First-principles data

vdW-DF3-opt1 predicts that YSc₄ (space group I4/mmm, #139) (remark: doubtful: the result may owe much to the strain of another method's geometry) has a density of states within about 0.4 eV of the Fermi level of 1.894 states/eV per atom.

AM05 predicts that BaSr₃Mg₂S₄Br₄ (space group Amm2, #38) (remark: doubtful: it includes the strain energy of another functional's geometry) has an energy of mixing from Ba2MgS2Br2 and Sr2MgS2Br2 in the I4/mmm structure of 2.129 meV/atom.